{"formula": "Al3InAs4", "sg": "P-43m", "case": "at 6 GPa", "xc": "GFN1-xTB (tight binding)", "volume per atom [Å³/atom]": 21.0}
{"formula": "Ti5TaAl2C4", "sg": "P-3m1", "xc": "DFT-PBEsol", "remark": "without LO-TO splitting", "highest Γ-point phonon frequency [cm⁻¹]": 672}